Computed values

SG4 gives PtW4Ta5 (110) (P4/mmm, no. 123) (6.9 Å thick film) a work function of 4.7 eV.
DFT-PBEsol gives the (110) surface of MgHgSe2 (I-42d) (8.5 Å film) a surface energy of 0.3 J/m2.
DFT (LDA) predicts that CrU2N3 (010) (Immm, no. 71) (3.7 Å thick film) has a net moment of 1.0 μB/atom.
r2SCAN+rVV10 gives WCl2Br2 (Immm, no. 71) a lattice constant a of 6.705 Å, a lattice constant b of 7.985 Å and a lattice constant c of 9.400 Å.